DFT results

| compound | symmetry | method | remark | result |
|---|---|---|---|---|
| PbGaO(BO3) | Pnma | r2SCAN | - | second-order elastic constant C11 71.2 GPa; second-order elastic constant C12 41.6 GPa; second-order elastic constant C13 73.4 GPa; second-order elastic constant C22 226 GPa; second-order elastic constant C23 77.9 GPa; second-order elastic constant C33 126 GPa |
| tetragonal La₅Mg₄Ga₄ | I4/m, #87 | r2SCAN | elastically unstable | second-order elastic constant C11 53.6 GPa; second-order elastic constant C12 54.9 GPa; second-order elastic constant C13 33.1 GPa; second-order elastic constant C33 86.7 GPa; second-order elastic constant C44 38.6 GPa; second-order elastic constant C66 34.7 GPa |
| monoclinic LaY₃Sc₄O₁₂ | Pm, #6 | r2SCAN | - | second-order elastic constant C46 -3.5 GPa |
| monoclinic Pd₆AgZn | C2/m, #12 | r2SCAN | - | second-order elastic constant C46 0.1 GPa |
| tetragonal Ni₃Rh | I4/mmm, #139 | r2SCAN | - | second-order elastic constant C11 308 GPa; second-order elastic constant C12 184 GPa; second-order elastic constant C13 180 GPa; second-order elastic constant C33 319 GPa; second-order elastic constant C44 139 GPa; second-order elastic constant C66 145 GPa |
| rhombohedral YScSb₂ | R3̄m, #166 | r2SCAN+rVV10 | - | second-order elastic constant C11 121 GPa; second-order elastic constant C12 36.0 GPa; second-order elastic constant C13 49.8 GPa; second-order elastic constant C33 107 GPa; second-order elastic constant C44 55.9 GPa; second-order elastic constant C14 19.9 GPa |
| monoclinic Ba₃Ag₄Ge₂ | C2/m, #12 | r2SCAN | - | second-order elastic constant C44 12.9 GPa; second-order elastic constant C55 19.3 GPa; second-order elastic constant C66 9.4 GPa; second-order elastic constant C15 -5.2 GPa; second-order elastic constant C25 -8.3 GPa; second-order elastic constant C35 -4.7 GPa |
| orthorhombic MgTi₃N | Cmcm, #63 | r2SCAN | - | second-order elastic constant C44 90.3 GPa; second-order elastic constant C55 76.1 GPa; second-order elastic constant C66 26.4 GPa |
| MgNi2Sn | Fm-3m | r2SCAN | - | second-order elastic constant C11 164 GPa; second-order elastic constant C12 112 GPa; second-order elastic constant C44 89.0 GPa |
| Ag3SbF12 | P-1 | r2SCAN | - | second-order elastic constant C44 7.9 GPa; second-order elastic constant C55 6.8 GPa; second-order elastic constant C66 19.0 GPa; second-order elastic constant C14 1.3 GPa; second-order elastic constant C15 -3.2 GPa; second-order elastic constant C16 0.2 GPa |
| tetragonal Y₄Ag₃Au | P4/mmm, #123 | r2SCAN | - | second-order elastic constant C11 115 GPa; second-order elastic constant C12 59.7 GPa; second-order elastic constant C13 58.8 GPa; second-order elastic constant C33 113 GPa; second-order elastic constant C44 34.5 GPa; second-order elastic constant C66 34.5 GPa |
| triclinic U₃O₈(OH)₂ | P1̄, #2 | r2SCAN | - | second-order elastic constant C44 20.7 GPa; second-order elastic constant C55 42.5 GPa; second-order elastic constant C66 44.6 GPa; second-order elastic constant C14 -11.4 GPa; second-order elastic constant C15 -2.1 GPa; second-order elastic constant C16 -10.5 GPa |
| tetragonal Ni₂InAl | P4/mmm, #123 | r2SCAN | - | second-order elastic constant C11 203 GPa; second-order elastic constant C12 131 GPa; second-order elastic constant C13 125 GPa; second-order elastic constant C33 202 GPa; second-order elastic constant C44 85.9 GPa; second-order elastic constant C66 90.1 GPa |
| InSb3Se6 | P21/m | r2SCAN+rVV10 | - | second-order elastic constant C44 23.4 GPa; second-order elastic constant C55 11.0 GPa; second-order elastic constant C66 18.5 GPa; second-order elastic constant C15 2.9 GPa; second-order elastic constant C25 -1.6 GPa; second-order elastic constant C35 -1.3 GPa |
| YRu2SiC | Cmcm | r2SCAN | - | second-order elastic constant C11 248 GPa; second-order elastic constant C12 153 GPa; second-order elastic constant C13 139 GPa; second-order elastic constant C22 365 GPa; second-order elastic constant C23 128 GPa; second-order elastic constant C33 322 GPa |
| Ba3Sc2Bi4 | C2/m | r2SCAN+rVV10 | - | second-order elastic constant C11 37.2 GPa; second-order elastic constant C12 23.2 GPa; second-order elastic constant C13 16.0 GPa; second-order elastic constant C22 51.2 GPa; second-order elastic constant C23 13.8 GPa; second-order elastic constant C33 50.8 GPa |